| Crystal | Space group | Theory | Result |
|---|---|---|---|
| LaSiGeTaO₈ | I-4m2 | r²SCAN | enthalpy of formation -2.81 eV per atom |
| InScY₂N₄ | R3m | GGA-PBE | electron effective mass 0.37 mₑ |